alpha-arsenic triselenide, 2D sheet, layer count 1 by PBE+D3 -> conduction band minimum below the vacuum level 3.25 eV
scheelite-type lead tungstate(0 0 1) slab, d_slab = 11.9 Å by WC -> conduction band minimum below the vacuum level 4.05 eV
1T-HfSe2 [P-3m1], sheet, 1 layer by optB88-vdW -> conduction band minimum below the vacuum level 5.13 eV
β-germanium nitride(0001) slab [P6₃/m], d_slab = 7.7 Å by LDA -> conduction band minimum below the vacuum level 5.37 eV
tetragonal Ga₃PAs₂(1 0 0) slab [I4̄m2], d_slab = 4.0 Å by PBEsol+D3 -> conduction band minimum below the vacuum level 3.79 eV
B2 rubidium iodide(1 1 0) slab, d_slab = 9.2 Å by HSE06 -> conduction band minimum below the vacuum level 1.48 eV [expt.: RbI (Fm-3m): electron affinity 1.1 eV]
InGaSe2 [P3m1], sheet, 1 layer by r2SCAN (remark: doubtful) -> conduction band minimum below the vacuum level 4.09 eV
Rh2O3 [R-3c], (0001) surface, 6.9 Å film by PBEsol -> conduction band minimum below the vacuum level 4.62 eV
LaCuOS [P-6m2], (11-20) surface, 4.0 Å film by PBE+U+D3 -> conduction band minimum below the vacuum level 1.20 eV
trigonal ordered In₀.₂₅Ga₀.₂₅Al₀.₅P(112̄0) slab [P3m1], d_slab = 9.8 Å by SCAN -> conduction band minimum below the vacuum level 3.89 eV
rhombohedral AuAgI₂(112̄0) slab [R3m], d_slab = 4.6 Å by PBEsol -> conduction band minimum below the vacuum level 3.42 eV
rhombohedral Cd₂PI(112̄0) slab [R3m], d_slab = 6.5 Å by PBEsol -> conduction band minimum below the vacuum level 3.83 eV
monoclinic Cd₂ZnS₃(1 0 0) slab [C2], d_slab = 12.0 Å by PBE -> conduction band minimum below the vacuum level 4.00 eV
tetragonal ordered PbS₀.₅Se₀.₅(1 0 0) slab [P4/nmm], d_slab = 6.4 Å by HSE06@PBE -> conduction band minimum below the vacuum level 3.78 eV
tetragonal Ga₂AlAs₂Sb(1 0 0) slab [I4̄m2], d_slab = 6.3 Å by vdW-DF-cx -> conduction band minimum below the vacuum level 4.65 eV
monoclinic ordered W₀.₅Mo₀.₅S₂ [Cm], 2D sheet, layer count 1 by r2SCAN+D3(BJ) -> conduction band minimum below the vacuum level 4.17 eV
MoW₂Te₆, 2D sheet by HSE06 -> conduction band minimum below the vacuum level 3.41 eV
alpha-PbO2-type germanium dioxide(1 0 0) slab [Pbcn], d_slab = 4.4 Å by revPBE -> conduction band minimum below the vacuum level 5.74 eV
fluorite strontium fluoride(1 1 0) slab, d_slab = 8.0 Å by HSE06@PBE -> conduction band minimum below the vacuum level 0.78 eV
orthorhombic GaAl₂Sb₂As(1 0 0) slab [Imm2], d_slab = 6.4 Å by r2SCAN -> conduction band minimum below the vacuum level 4.81 eV
rhombohedral ordered Cd₀.₂Zn₀.₈S(112̄0) slab [R3m], d_slab = 7.7 Å by PBEsol -> conduction band minimum below the vacuum level 3.85 eV
monoclinic In₂Al₂BAs₅(0 1 0) slab [Cm], d_slab = 4.0 Å by LDA -> conduction band minimum below the vacuum level 3.91 eV
α-cristobalite-like carbon dioxide(1 0 0) slab, d_slab = 6.0 Å by PBE -> conduction band minimum below the vacuum level 3.80 eV
schiavinatoite (BNbO₄), (1 1 0) facet, d_slab = 4.4 Å by PBEsol -> conduction band minimum below the vacuum level 5.46 eV